Compound, Symmetry, System, Method, Remark, Result
Na2InFeO4, P2/m, -, r²SCAN, -, density 5.079 g/cm3; average nearest-neighbor distance ⟨d_NN⟩ 2.166 Å; lattice parameter a 5.431 Å; b lattice parameter 3.147 Å; unit-cell edge length c 5.667 Å; lattice angle β of the conventional cell 108.7 deg
monoclinic FrCsAu6Se4, C2/m, +1.6% biaxial strain in the (010) plane, PBEsol, doubtful, CBM effective mass 0.33 m_e
orthorhombic Al6PSb5, Pmmm, at 3 GPa, r²SCAN, -, average DOS within approximately ±0.4 eV of the Fermi level 0.436 states/eV per atom
tetragonal Ta4RhNi, I422, on the lattice of Ta4RhSn, HSE12s, -, average DOS within approximately ±0.2 eV of the Fermi level 0.748 states/eV per atom